Task: estimate the r2SCAN+rVV10 result for one Ag atom on free-standing graphene with a single C vacancy whose 3 rim atoms are replaced by N (remark: not checked against measurements).
Answer: permeation barrier across the sheet, referenced to the landing site 4.47 eV

Q: What does r2SCAN+rVV10 give for the reaction La-O + H2O → La-OH + H-O of one molecule with one La-O bond in a-LaAlO<sub>3</sub> (at a representative 2.67 Å La–O bond, with the attacked La coordinated by 7 O, and the leaving O by 1 Al and 3 La at 100°, 102° and 103° to that bond) (remark: a learned potential made the glass; other bonds change too; the molecule falls apart with no barrier; includes a lasting rearrangement of the glass)?
A: The ZPE-corrected minus uncorrected reaction energy (both measured from the free gas and the empty glass) is 0.14 eV.

Q: What does TASK on r2SCAN+rVV10 geometries give for a parallel-plate capacitor of wurtzite-type Al<sub>0.67</sub>Sc<sub>0.33</sub>N(0001) with both Pt(111) plates grounded (8 cation planes thick, ordered alloy with zigzag chains of the rarer cation, fcc Pt strained to fit the film, abrupt single-domain model, with 1/3 N added for each outermost cation at its top interface, at the top electrode) (remark: the same calculation in r2SCAN+rVV10 missed its lab check; includes any change in the interface's bonding)?
A: The electron barrier with polarization pointing away from the electrode minus that with it pointing toward the electrode is 0.13 eV.

Q: What does DFT (r2SCAN) give for an In atom (with a share of the trapped electrons; neighbours O at 2.10, 2.19, 2.29 and 2.38 Å; nearest metal Ga at 3.05 Å; 4.1 Å from the defect) at interstitial H (charge -1; as a hydroxyl; nearest metals Zn at 2.3 Å, Ga at 2.4 Å, In at 2.6 Å, In at 2.6 Å and In at 2.9 Å) in non-crystalline In–Ga–Zn oxide with [In]:[Ga]:[Zn] = 10:1:1 (remark: such values missed their lab check, which had only other elements; a learned potential made the glass; it may ionize in a larger cell; metals trap two of the electrons, and in HSE06 such forms are almost never as stable as charge +1; includes a lasting rearrangement of the glass; the sign means little, as η is near 1)?
A: The QCC C_Q for In-115 is 317 MHz and the quadrupolar asymmetry is 0.86.

Q: What does B2GP-PLYP-D3(BJ)//ωB97X-D3(BJ) give for the gas-phase dissociative electron attachment e⁻ + Ir(OMe)3 → Ir(OMe)2⁻ + OCH3 (remark: not checked against measurements)?
A: The thermodynamic threshold energy at 0 K is 1.21 eV.

Task: estimate the RPBE//rev-vdW-DF2 result for PF3 adsorbed on Ru(0001) precovered with 7.5 O per nm² (1.59 nm² cell) (remark: the same calculation in rev-vdW-DF2 missed its lab check on clean surfaces).
Answer: E<sub>ads</sub> (negative if bound) -0.85 eV

Task: estimate the optB88-vdW//rev-vdW-DF2 result for the reaction CH3NHCH2* → CH3NHCH* + H* on Mo(110) (remark: not checked against measurements).
Answer: reaction energy with each species adsorbed separately -0.33 eV

Q: What does hybrid DFT (HSE06) give for a Na interstitial defect (Na<sub>i</sub>) in cubic O<sub>3</sub>Sc<sub>2</sub> (#206) (remark: a lower state may be missing; the carriers may be the host's own; this method missed its lab check on levels)?
A: The 0–0 transition energy for hole capture starting from charge state 0 is 5.11 eV, the lattice reorganization energy λ (h⁺ capture, initial q = 0) is 1.11 eV, the average phonon energy for hole capture in charge state 0 is 61 meV, the lower bound on the Huang–Rhys factor S for hole capture in charge state 0 is 18.1, the classical barrier ΔE<sub>b</sub> for non-radiative hole capture in the 0 charge state is 3.62 eV and the emission peak energy for radiative hole capture in charge state 0 is 4.00 eV.

Task: estimate the RPBE ΔSCF on r2SCAN+rVV10 geometries result for a surface W atom (bonded to H and 10 W, and to C of the adsorbate; level with the adsorbate-free surface's top heavy atom) beside the adsorbed product of the step AlMe3 → AlMe2* + Me* on bare W(110) (coverage 0.88 per nm²) (remark: its lab check passed, but had no case like this; the product may have lower forms).
Answer: BE(W 4f7/2) relative to the Fermi edge with single-line experimental calibration 31.22 eV and ΔBE(W 4f7/2) vs. the substrate peak -0.17 eV

Task: estimate the PBEsol ΔSCF on r2SCAN geometries result for interstitial C in wurtzite AlN (P63mc) (charge +2, atom: N with 1 C at 1.19 Å and 3 Al at 2.09 Å, 1.2 Å from the defect) (remark: such values missed their lab check).
Answer: N 1s core-level shift relative to the perfect crystal 4.27 eV

Q: What does ωB97M-V//ωB97X-D3(BJ) give for the gas-phase dissociative ionization e⁻ + RuCpH(CO)2 → RuH(CO)2⁺ + Cp + 2 e⁻ (remark: not checked against measurements)?
A: The thermodynamic threshold energy at 0 K is 11.86 eV.

Task: estimate the LAK + Boltzmann transport with a constant mean free path result for orthorhombic B<sub>4</sub>RhY (#55) (r2SCAN-relaxed structure, c < a < b) (remark: the same calculation in r2SCAN missed its lab check; the mean Hall coefficient's sign depends on the scattering that is assumed).
Answer: ordinary Hall coefficient for B ∥ a and ω<sub>cτ</sub> ≪ 1 at 295 K (R<sub>H</sub> < 0 for electrons) -3.15 ×10⁻¹⁰ m³/C, ordinary low-field Hall coefficient R<sub>H</sub> for B ∥ b at 295 K (negative for electrons) 3.49 ×10⁻¹⁰ m³/C, ordinary Hall coefficient R<sub>0</sub> in the low-field limit (T = 295 K, H ∥ c, negative for electrons) -5.25 ×10⁻¹⁰ m³/C and directional mean of the ordinary Hall coefficient for ω<sub>cτ</sub> ≪ 1 at 295 K (R<sub>H</sub> < 0 for electrons) -1.64 ×10⁻¹⁰ m³/C